Formula & Symmetry & Method & Formation energy [eV/atom] \\
\hline
Au$_{3}$Na$_{2}$RbP$_{2}$ & R-3m & r2SCAN meta-GGA & -0.5 \\
Hg$_{2}$KF$_{7}$ & Cmmm & r2SCAN meta-GGA & -1.6 \\
Ga$_{10}$NiCe$_{2}$ & I4/mmm & r2SCAN meta-GGA & -0.5 \\
PaBa$_{2}$Cs$_{3}$Te$_{6}$ & C2/m & r2SCAN+rVV10 & -1.6 \\
C$_{9}$H$_{4}$Ag$_{2}$N$_{2}$O$_{3}$ & C2/c & r2SCAN+rVV10 & 0.1 \\
K2Zn(NH2)4 & P-1 & r2SCAN meta-GGA & -0.4 \\
VTaF$_{6}$ & R-3m & r2SCAN+U & -3.2 \\
Zn$_{2}$Mg$_{5}$Ca & Immm & r2SCAN meta-GGA & -0.1 \\
C$_{10}$H$_{16}$Br$_{2}$N$_{2}$Ni & P-1 & r2SCAN+rVV10 & -0.2 \\
C$_{10}$H$_{17}$Br$_{2}$N$_{3}$ & P2$_{1}$ & r2SCAN+rVV10 & -0.2 \\
Sc$_{5}$RbTe$_{8}$ & C2/m & r2SCAN+rVV10 & -1.5 \\
Al$_{2}$Ba$_{3}$Sb$_{4}$ & C2/m & r2SCAN+rVV10 & -0.9 \\